* amorphous SiO$_{2}$ surface model (OH coverage = 4.1 nm⁻²), band of the Si-O stretch of OH bonded to Si (mixed with the motion of the slab's own bonds; 4 modes per cell) at the reacting site before the step O-H* + SiMe3(OMe) → O-SiMe2(OMe)* + CH4, 1.5 nm² supercell: PBEsol (remark: not checked against measurements; one small patch, and a learned potential made the glass; rough, from few k-points) infrared intensity (per cell, summed over both in-plane directions) 410 km/mol
* adsorbate-free Rh(111), band of the up-and-down vibration of H bonded to three Rh (one mode per cell) at the reacting site before the step C5H5* + H* → CpH (earlier: CpH dissociates at a bond to H), 1.0 nm² supercell: PBEsol (remark: not checked against measurements) infrared intensity (per cell, field normal to the surface) 0.2 km/mol
* p(2×2) asymmetric-dimer phase of bare Si(100), band of the Si-N stretch of N bonded to two C and Si (mixed with the N-C stretch of CH3 bonded to N; one mode per cell) at the reacting site after the step Hf(NEtMe)4 → Hf(NEtMe)3* + NEtMe*, 1.2 nm² supercell: PBEsol (remark: not checked against measurements; the product may have lower forms) infrared intensity (per cell, field normal to the surface) 3.1 km/mol
* β-Si$_{3}$N$_{4}$(0001) with surface densities of 6.0 nm⁻² for NH$_{2}$ and 6.0 nm⁻² for NH, band of the C-H stretch of CH bonded to two C and Ru (the higher in wavenumber of 2 such; 2 modes per cell) at the reacting site after the step Ru(chd)(CO)3 → Ru(chd)(CO)2* + CO (chd = 1,3-cyclohexadiene), 1.5 nm² supercell: r2SCAN+rVV10 (remark: not checked against measurements; the product may have lower forms) infrared intensity (per cell, field normal to the surface) 18 km/mol
* amorphous InGaZnO$_{4}$ surface model (OH coverage = 6.9 nm⁻²), band of the symmetric C-H stretch of CH2 bonded to C and N (2 modes per cell) at the reacting site before the step O-H* + O-SiH2(NEt2)* → (O)2SiH2* + HNEt2 (earlier: SiH2(NEt2)2 binds at O-H and loses NEt2 as HNEt2), 1.2 nm² supercell: r2SCAN+rVV10 (remark: not checked against measurements; one small patch, and a learned potential made the glass) infrared intensity (per cell, field normal to the surface) 28 km/mol
* adsorbate-free Ru(0001), band of the wag of CH2 bonded to N and Ru (mixed with the rock of CH3 bonded to N; one mode per cell) at the reacting site after the step NMe2* → MeN=CH2* + H* (earlier: NMe2 is adsorbed alone), 1.0 nm² supercell: rev-vdW-DF2 (remark: not checked against measurements; the product may have lower forms) infrared intensity (per cell, field normal to the surface) 0.2 km/mol
* adsorbate-free Ir(111), band of the bend of CH bonded to two C and Ru (mixed with the rock of CH2 bonded to two C; the 4th highest in wavenumber of 5 such; 8 modes per cell) at the reacting site after the step Ru(EtCp)2 → C14H17Ru* + H* (Ru(EtCp)2 dissociates at a C-H bond of an ethyl's CH3), 1.0 nm² supercell: r2SCAN+rVV10 (remark: not checked against measurements; the product may have lower forms) infrared intensity (per cell, field normal to the surface) 8.0 km/mol
* hydroxylated hexagonal La$_{2}$O$_{3}$(0001) with 10.0 × 10¹⁴ OH per cm², band of the antisymmetric La-O stretch of O bonded to Hf and three La (mixed with the Hf-O stretch of OH bonded to Hf and two La; skeletal bend at La bonded to eight O; one mode per cell) at the reacting site before the step O-HfCl3* + H2O → O-HfCl2(OH)* + HCl (earlier: HfCl4 binds at O-H and loses Cl as HCl), 1.2 nm² supercell: rev-vdW-DF2 (remark: not checked against measurements; one of several forms of this termination) infrared intensity (per cell, field normal to the surface) 0.2 km/mol
* fluorinated rutile SnO2(110), with 4.7 terminal F and 4.7 bridging F per nm², band of the symmetric Sn-F stretch of F bonded to two Sn (6 modes per cell), 1.3 nm² supercell: rev-vdW-DF2 (remark: not checked against measurements) infrared intensity (per cell, field normal to the surface) 51 km/mol
* bare GaAs(110) surface with no adsorbates, band of the rock of CH3 bonded to Si (the highest in wavenumber of 3 such; 3 modes per cell) at the reacting site after the step SiMe3(NMe2) → SiMe3* + NMe2*, 1.4 nm² supercell: PBEsol (remark: not checked against measurements; the product may have lower forms) infrared intensity (per cell, field normal to the surface) 48 km/mol
* adsorbate-free Mo(110), band of the skeletal bend at CH bonded to two C and two Mo (mixed with the bend of CH bonded to two C and two Mo; the higher in wavenumber of 2 such; one mode per cell) at the reacting site before the step C5H5* + H* → CpH (earlier: CpH dissociates at a bond to H), 1.1 nm² supercell: rev-vdW-DF2 (remark: not checked against measurements) infrared intensity (per cell, field normal to the surface) 0.0 km/mol
* Ge(111) slab with a single H atom adsorbed on every top-layer atom, band of the bend of GeH bonded to three Ge (10 modes per cell) at the reacting site before the step Ge-H* + Hf(NMe2)4 → Ge-Hf(NMe2)3* + HNMe2, 1.2 nm² supercell: PBEsol (remark: not checked against measurements) infrared intensity (per cell, field normal to the surface) 0.0 km/mol
* saturated AlN(10-10) with one Al–NH$_{2}$ bond per topmost Al and one N–H bond per topmost N, band of the wag of NH2 bonded to Al and Hf (mixed with the twist of NH2 bonded to Al and Hf; one mode per cell) at the reacting site after the step N-H* + HfCl4 → N-HfCl3* + HCl, 0.9 nm² supercell: r2SCAN+rVV10 (remark: not checked against measurements; noisy force constants; the product may have lower forms) infrared intensity (per cell, field normal to the surface) 44 km/mol
* hydroxylated α-Al$_{2}$O$_{3}$(0001) with a bridging OH density of 15.3 nm⁻², band of the bend of OH bonded to two Al (mixed with the bend of OH bonded to two Al and Ru; the lower in wavenumber of 2 such; one mode per cell) at the reacting site after the step O-H* + RuCp2 → O-Ru(C5H5)* + CpH, 1.4 nm² supercell: PBEsol (remark: not checked against measurements; the product may have lower forms; less sure, as it couples to atoms that were held; rough, from few k-points) infrared intensity (per cell, summed over both in-plane directions) 22 km/mol
* hydroxylated monoclinic HfO2(-111), with 2.3 terminal OH and 2.3 bridging OH per nm², band of the symmetric C-F stretch of CF bonded to C and two F (mixed with the skeletal bend at C bonded to C and two O; C-C stretch of C bonded to C and two O; one mode per cell) at the reacting site after the step OH* + CF3COOH → O2CCF3* + H2O, 1.3 nm² cell: r2SCAN+rVV10 (remark: not checked against measurements; the product may have lower forms) infrared intensity (per cell, field normal to the surface) 16 km/mol